[SCAN+rVV10] TiAuAl (space group F-43m), Sc_Ti, 1 out of 8: M_tot per cell = 1 Bohr magnetons, maximum atom-resolved spin moment = 0.117 Bohr magnetons
[r2SCAN] Nb2TiC3 (space group C2/m), (010) facet, 4.7 Å thick film: workfunction = 3.90 eV
[PBEsol] MgYAu2Zn2 (space group P-3m1): lowest q = 0 optical phonon frequency ν_opt (minus sign if imaginary) = 64.55 cm⁻¹
[r2SCAN] CdZn2S3 (space group P6_3mc): lattice constant a = 3.906 angstrom, c = 19.45 angstrom
[r2SCAN] Li2Cu2TeO6 (space group C2/m), Na substituting for Li, 1 in 8: M_tot per cell = 0.000 Bohr magnetons, maximum atom-resolved spin moment = 0.657 Bohr magnetons
[LDA] scheelite zirconium orthogermanate, Ag_Ge, 1 out of 4: M_tot per cell = 1 Bohr magnetons, maximum atom-resolved spin moment = 0.273 Bohr magnetons
[PBEsol+DMFT] RuCo2NiAl4 (space group P4/mmm): highest long-lived on-site d-electron moment in the paramagnetic (PM) phase = 0.173 Bohr magnetons, max. d-shell μ_inst = 1.343 Bohr magnetons, quasiparticle mass renormalization = 1.370
[HISS] CsZnInP2 (space group C2/m), (010) facet, 4.2 Å thick film: theoretical band gap = 2.32 eV
[r2SCAN+D3(BJ)] MgCdZnO3 (space group P-4m2), neutral Zn_Mg, 48 atoms per supercell, pure elements as reference: defect formation enthalpy ΔHf = 2.51 eV
[r2SCAN] Sc3Ru2Ni (space group P4/mmm), Zn_Ni, 1 out of 4: density of states within about 0.4 eV of the Fermi energy = 0.472 states/eV per atom
[PBEsol] W2MoGe2Si4 (space group I4mm), neutral v_Mo, 36 atoms/cell: density of states within about 0.4 eV of the Fermi energy = 0.209 states/eV per atom
[SOGGA] Nb4B2SnP (space group P-6m2), neutral v_P, 32 atoms per supercell, pure elements as reference (remark: doubtful: it includes the strain energy of another functional's geometry): defect formation enthalpy ΔHf = 4.12 eV